Calculated properties

[PBE] TaW [Cmmm, no. 65], neutral Ta monovacancy (V_Ta), 32 atoms/cell: average outward displacement of the defect's nearest neighbors = -0.080 Å, largest displacement of a host atom = 0.104 Å
[PBEsol] In₂Ga₃AlN₆ [P3m1, no. 156], neutral N monovacancy (V_N) (site 1 of 6), 48 atoms/cell: average outward displacement of the defect's nearest neighbors = -0.045 Å, largest displacement of a host atom = 0.288 Å